Calculated properties

compound  symmetry  method  result
monoclinic Mg16Cr7NbN24  Pm  r²SCAN  calculated density 3.44 g/cm³; formation energy with respect to competing phases 36 meV/atom; energy of cohesion 4.49 eV per atom
triclinic Na32Mn7GaO32  P1  r²SCAN+U  calculated density 2.94 g/cm³; formation energy with respect to competing phases 21 meV/atom
hexagonal Ti3SnN2  P63/mmc  r²SCAN  calculated density 6.37 g/cm³; formation energy with respect to competing phases 34 meV/atom; energy of cohesion 5.87 eV per atom; DOS(EF) 0.57 per eV per atom
monoclinic NaCdGe  P21/c  r²SCAN  calculated density 4.92 g/cm³; formation energy with respect to competing phases 14 meV/atom; energy of cohesion 2.15 eV per atom; DOS(EF) 0.07 per eV per atom